gaseous MnCp(CO)(NH3)⁺, sextet, cation of: ammine(carbonyl)(cyclopentadienyl)manganese | r²SCAN-D4//ωB97X-D3(BJ) (remark: a ground state's spin is unsure) | electronic energy of the quartet relative to the sextet: -0.16 eV